When (HfO<sub>2</sub>)<sub>0.667</sub>(Ta<sub>2</sub>O<sub>5</sub>)<sub>0.333</sub> glass is calculated with r²SCAN+rVV10 (remark: a learned potential made the glass), the density is 8.710 g/cm³, the modulus of elasticity in tension is 128.861 GPa, the average cation coordination number is 6.271, the mean nearest-neighbour bond distance is 2.052 Å and the E<sub>form</sub> is -3.357 eV atom⁻¹.
When non-crystalline Co<sub>66</sub>Fe<sub>7</sub>B<sub>27</sub> is calculated with r2SCAN meta-GGA (remark: a learned potential made the glass), the phonon heat capacity C<sub>v</sub>(500 K) in the harmonic approximation is 0.509 J/(g K) and the phonon heat capacity C<sub>v</sub>(600 K) in the harmonic approximation is 0.520 J/(g K).
When non-crystalline Mg<sub>54</sub>Ti<sub>21</sub>Fe<sub>18</sub>Ni<sub>7</sub> is calculated with r2SCAN meta-GGA (remark: a learned potential made the glass; the alloy has partly unmixed), the phonon heat capacity C<sub>v</sub>(100 K) in the harmonic approximation is 0.383 J/(g K), the phonon heat capacity C<sub>v</sub>(150 K) in the harmonic approximation is 0.506 J/(g K), the phonon heat capacity C<sub>v</sub>(200 K) in the harmonic approximation is 0.568 J/(g K), the phonon heat capacity C<sub>v</sub>(250 K) in the harmonic approximation is 0.600 J/(g K), the phonon heat capacity C<sub>v</sub>(300 K) in the harmonic approximation is 0.620 J/(g K) and the phonon heat capacity C<sub>v</sub>(400 K) in the harmonic approximation is 0.640 J/(g K).
When a F interstitial in Te<sub>33.33</sub>O<sub>66.67</sub> glass (at.%) (avg. over sites, E<sub>F</sub> = 0 at the VBM, F<sub>2</sub> molecule reference) is calculated with r2SCAN meta-GGA (remark: the same calculation in HSE06 failed its lab check; a learned potential made the glass), the defect formation energy (q = 0) is -1.45 eV and the defect formation energy (q = -1) is -1.08 eV.
When Si<sub>0.7</sub>B<sub>0.24</sub>Al<sub>0.06</sub>O<sub>1.415</sub>N<sub>0.29</sub> glass is calculated with r²SCAN+rVV10 (remark: a learned potential made the glass; the cells have voids), the average Al Born effective charge Z* is 2.69 e, the average B Born effective charge Z* is 2.07 e, the average N Born effective charge Z* is -1.93 e, the average O Born effective charge Z* is -1.67 e and the average Si Born effective charge Z* is 3.24 e.
We ran r2SCAN meta-GGA on amorphous Fe64B23Y13 (remark: a learned potential made the glass) and found that its density is 6.46 g/cm³.
We ran r²SCAN+rVV10 on (GeO<sub>2</sub>)<sub>0.39</sub>(BaO)<sub>0.37</sub>(SiO<sub>2</sub>)<sub>0.24</sub> glass (remark: a learned potential made the glass) and found that its high-frequency dielectric constant is 2.89 and its static dielectric constant is 9.74.
We ran r²SCAN+rVV10 on Ge<sub>22</sub>Te<sub>5</sub>Se<sub>66</sub>S<sub>7</sub> glass (remark: a learned potential made the glass) and found that its phonon heat capacity C<sub>v</sub>(100 K) in the harmonic approximation is 0.218 J/(g K), its phonon heat capacity C<sub>v</sub>(150 K) in the harmonic approximation is 0.262 J/(g K), its phonon heat capacity C<sub>v</sub>(200 K) in the harmonic approximation is 0.285 J/(g K), its phonon heat capacity C<sub>v</sub>(250 K) in the harmonic approximation is 0.298 J/(g K), its phonon heat capacity C<sub>v</sub>(300 K) in the harmonic approximation is 0.306 J/(g K) and its phonon heat capacity C<sub>v</sub>(400 K) in the harmonic approximation is 0.314 J/(g K).
When (SnO<sub>2</sub>)<sub>0.728</sub>(Ga<sub>2</sub>O<sub>3</sub>)<sub>0.156</sub>(WO<sub>3</sub>)<sub>0.116</sub> glass is calculated with r²SCAN+rVV10 (remark: a learned potential made the glass), the phonon heat capacity C<sub>v</sub>(500 K) in the harmonic approximation is 0.456 J/(g K) and the phonon heat capacity C<sub>v</sub>(600 K) in the harmonic approximation is 0.473 J/(g K).
We ran r²SCAN+rVV10 on Si<sub>36</sub>H<sub>35</sub>N<sub>29</sub> glass (density 2.274 g/cm³) (remark: a learned potential made the glass; this method failed its lab check; its conductivities tend to be low) and found that its Allen–Feldman κ at 100 K is 0.345 W m-1 K-1, its Allen–Feldman κ at 150 K is 0.501 W m-1 K-1, its Allen–Feldman κ at 200 K is 0.616 W m-1 K-1, its Allen–Feldman κ at 250 K is 0.704 W m-1 K-1, its Allen–Feldman κ at 400 K is 0.871 W m-1 K-1 and its Allen–Feldman κ at 500 K is 0.933 W m-1 K-1.
When (ZrO<sub>2</sub>)<sub>0.627</sub>(HfO<sub>2</sub>)<sub>0.292</sub>(La<sub>2</sub>O<sub>3</sub>)<sub>0.081</sub> glass is calculated with r²SCAN+rVV10 (remark: a learned potential made the glass; this method failed its lab check; its conductivities tend to be low), the Allen–Feldman κ at 600 K is 1.04 W m-1 K-1.
We ran r²SCAN+rVV10 on (Ta<sub>2</sub>O<sub>5</sub>)<sub>0.212</sub>(TeO<sub>2</sub>)<sub>0.788</sub> glass (remark: a learned potential made the glass; this method failed its lab check; its conductivities tend to be low) and found that its Allen–Feldman κ at 100 K is 0.307 W m-1 K-1, its Allen–Feldman κ at 150 K is 0.405 W m-1 K-1, its Allen–Feldman κ at 200 K is 0.475 W m-1 K-1, its Allen–Feldman κ at 250 K is 0.526 W m-1 K-1, its Allen–Feldman κ at 400 K is 0.611 W m-1 K-1 and its Allen–Feldman κ at 500 K is 0.638 W m-1 K-1.